initially bare amorphous HfO2, after replacing 0.8 O per nm² by 2 Br each, reaction O(surface) + Br2(g) → 2 Br(surface) + 1/2 O2(g), 1.20 nm² cell by HSE06//r2SCAN+rVV10 (remark: not checked against measurements; one patch of a glass that a learned potential made) → mean reaction energy (from zero up to this coverage) -1.01 eV